According to PBE0-D3(BJ)/SMD//B3LYP-D4, the Si(OSiH3)(SiH3)2-SiH3 + OH⁻ reaction in water (Si-Si cleavage, cluster model of Si under native SiO_x) (3 further explicit waters, etchant at 1 mol/L, associative path) (remark: this method missed its lab check) has a relative Gibbs energy of TS1 (Si-O bond forming and H transfer, 25 °C, separated reactants taken as zero) of 36.2 kJ mol⁻¹ and a ΔG_TS2 (Si-Si breaking, T = 25 °C, relative to the free reactants) of 32.5 kJ mol⁻¹.